At the HISS + transition-state theory with r²SCAN prefactors level, a-In-Zn-O (In:Zn = 5:1) containing an H_i defect (S6 (174-atom structural model)) (remark: a learned potential made the glass; the activation energy is too high, to judge by measurements; the highest saddle's energy is only estimated) shows an activation energy of the defect's diffusivity (charge +1, 100 to 400 °C) of 1.29 eV and a log10 of the diffusivity's Arrhenius prefactor in cm²/s (charge +1, 100 to 400 °C) of -1.1.

According to HISS + transition-state theory with r²SCAN prefactors, V_O in amorphous In-Ga-O (In:Ga = 3:1 at. ratio) (S5 (180-atom structural model)) (remark: a learned potential made the glass; not checked against measurements; corrected for the glass's own relaxation) has an activation energy of the defect's diffusivity (charge +2, 100 to 400 °C) of 1.91 eV and a log10 of the diffusivity's Arrhenius prefactor in cm²/s (charge +2, 100 to 400 °C) of 0.0.